Computed values

Task: estimate the PBEsol result for rhombohedral Mn3Si (trimanganese silicide) (R-3m).
Answer: density of states within about 0.4 eV of the Fermi level 1.103 states/eV per atom, spin polarisation near the Fermi level 51.39 %, shear modulus (Hill average) 78.58 GPa, Young's modulus (Hill average) 212.3 GPa, elastic constant C11 271.3 GPa and elastic constant C12 220.4 GPa

Task: estimate the PBEsol result for an Al atom occupying an Au lattice site (Al_{Au}) in monoclinic nickel gold telluride (NiAuTe4) (P2/m) (1 out of 4).
Answer: density of states within about 0.4 eV of the Fermi level 0.518 states/eV per atom

Task: estimate the rVV10 result for a Ni atom occupying a Pd lattice site (Ni_{Pd}) (site 3 of 3) in trigonal HfPd3Te7Se (P3m1) (1 out of 9).
Answer: density of states within about 0.4 eV of the Fermi level 0.484 states/eV per atom

Q: What does vdW-DF-cx give for a Cu atom occupying a Mg lattice site (Cu_{Mg}) in trigonal magnesium zirconium antimonide (MgZrSb2) (P-3m1) (1 out of 9)?
A: The density of states within about 0.4 eV of the Fermi level is 0.360 states/eV per atom.

Q: What does LDA give for trigonal zirconium silicide (Zr10Si7) (P-31m)?
A: The density of states within about 0.4 eV of the Fermi level is 0.622 states/eV per atom.

Q: What does PBEsol give for Ge substituting for As in Pt5GaAs (P4/mmm) (1 in 4)?
A: The density of states within about 0.4 eV of the Fermi level is 0.279 states/eV per atom.

Task: estimate the HSE06 result for a Li atom occupying an As lattice site (Li_{As}) in luzonite Cu3AsS4 (1 out of 4).
Answer: density of states within about 0.4 eV of the Fermi level 0.355 states/eV per atom

Q: What does r2SCAN-L give for a neutral Zn-site vacancy (V_{Zn}) (next to 8 Au and 4 Zn) in tetragonal Nb-Au-Zn compound NbAu2Zn3 (P4/mmm) (cell size N_atoms = 24)?
A: The density of states within about 0.4 eV of the Fermi level is 0.434 states/eV per atom.